(100) orthorhombic intermetallic In₂Sn₅ surface [Immm], 6.7 Å slab; GGA-PBEsol; E_vac − EF 4.09 eV
tetragonal Sc₅Si₃ (scandium silicide) [I4/mcm], (101) surface, 11.9 Å slab; GGA-PBEsol; E_vac − EF 3.43 eV
δ-Pd2Al3 [P-3m1], (10-10) surface, 18.2 Å film; GGA-PBEsol; E_vac − EF 4.58 eV
(112̄0) rhombohedral intermetallic BaSr₂Cu surface [R3̄m], 8.7 Å slab; r2SCAN+SOC; E_vac − EF 2.44 eV
(010) monoclinic intermetallic In₂Au₂Sn surface [P2₁/m], 9.4 Å slab; GGA-PBEsol; E_vac − EF 4.42 eV
(110) tetragonal intermetallic HfCu₄Zn₄ surface [I4/mmm], 11.9 Å slab; GGA-PBEsol; E_vac − EF 4.53 eV
(101̄1) rhombohedral intermetallic V₂WMo₂ surface [R3̄m], 10.8 Å slab; r²SCAN; E_vac − EF 3.57 eV
Fe2Al, (0001) film, about 10 Å thick ({111} on the underlying cubic axes), with Co for the outermost Fe; mBEEF; E_vac − EF 4.21 eV
(101̄0) hexagonal Ni₆Ge₂Si surface [P6̄2m], 11.1 Å slab; optPBE-vdW; E_vac − EF 5.02 eV
TaSnSe2 [P-6m2], (11-20) surface, 10.2 Å film; r²SCAN; E_vac − EF 4.22 eV
hexagonal Hf₃IrAl₃Si₂ (hafnium iridium aluminum silicide) [P6̄2m], (101̄0) surface, 5.7 Å slab; MGGAC; E_vac − EF 3.68 eV
orthorhombic Sr₂IrO₃ (strontium iridium oxide) [Immm], (100) surface, 7.3 Å slab; HSE06; E_vac − EF 2.14 eV